First-principles data

Compound & System & Method & Remark & Result \\
\hline
reaction of HBr with Ga(OH)₂(H₂O)–PH₂ (model compound for GaP) that cleaves the Ga–P linkage in aqueous solution & 3 further explicit waters, etchant at 1 mol/L, its parts already together, a path on which the metal first binds the new group & LC-ωPBE-D3(BJ)/SMD//B3LYP-D4 & this method missed its lab check; the vibrations don't confirm a saddle; includes the metal's uptake of water; the metal may hold too few waters & activation free energy from the separated reactants to the first transition state (Ga–Br bond formation) at 25 °C -14.3 kJ/mol \\
anatase TiO₂ co-doped with 1 Pb on Ti and 2 F on O sites per 16 formula units & lowest arrangement found, stress-free, space group P-4m2, the ideal anatase cell's axes a ≤ b, single domain at 0 K and fixed strain & DFT-PBEsol & the same calculation in r2SCAN+rVV10 missed its lab check & average static permittivity ⟨ε_s⟩ 45.4; static κ along the a axis 54.0; static dielectric constant along b 54.0; static permittivity parallel to the c axis 28.2 \\